{"formula": "IrRhZnAl", "sg": "F-43m", "case": "(110) surface, 8.4 Å film", "xc": "HSE06", "remark": "doubtful", "D(E) averaged from about 0.2 eV below to about 0.2 eV above E_F [states/eV per atom]": 0.363}